Computed values

According to DFT (PBEsol), Cs$_3$KPb$_2$O$_6$ in Pm, #6 has an average bond length from Cs to its 5 closest atoms of 3.072 Å and an average bond length from K to its 5 closest atoms of 2.819 Å.